DFT results

Crystal  System  Functional  Remark  ¹⁷O quadrupole coupling constant (C_Q) [MHz]  Quadrupolar asymmetry
a-InGaZnO₄ at a low density of 4.75 g/cm³  O atom (bonded to 2 In and 1 Ga; 3.90 Å from the defect) at an O vacancy (charge +2; the missing O was bonded to 3 In; nearest metals In at 2.4 Å, In at 2.6 Å, In at 2.9 Å, Zn at 3.1 Å and In at 4.0 Å)  DFT-r2SCAN  such values missed their lab check; a learned potential made the glass  4.13  0.15